{"compound": "alpha-Al2O3", "space_group": "R-3c", "system": "Zn on Al's site next to Zn on Al's site, charge 0, spin 1, about Ci symmetry", "method": "DD-PBE0 on HSE06 geometries", "remark": "HSE06, which gave the structure, may spread the hole too far", "net spin magnetization summed over all Al sites [electrons]": -0.03, "net spin magnetization summed over all O sites [electrons]": 1.93, "net spin magnetization summed over all Zn sites [electrons]": 0.10}